## monoclinic lead(II) selenate (PbSeO4) (C2/c, no. 15)
r2SCAN+rVV10 results
magnetic moment: 0.00 μB per atom

## LiLa12Sn2VO24 (R3)
DFT-r2SCAN results
magnetic moment: 0.00 μB per atom

## orthorhombic Ti4AlB5 (Cmcm, no. 63)
DFT (LDA) results
magnetic moment: 0.00 μB per atom

## monoclinic HfNbS4 (P2/m, no. 10)
r2SCAN+rVV10 results
magnetic moment: 0.00 μB per atom

## tetragonal SrCoGe3 (I4mm, no. 107)
DFT-r2SCAN results
magnetic moment: 0.00 μB per atom

## K2CN2 (C2/m)
DFT-r2SCAN results
magnetic moment: 0.00 μB per atom

## tetragonal Mg7MoSn8Sb16 (P-4, no. 81)
r2SCAN+rVV10 results
magnetic moment: 0.00 μB per atom

## AgCuCdGeS4 (I-4)
HSE06+D3 results
magnetic moment: 0.00 μB per atom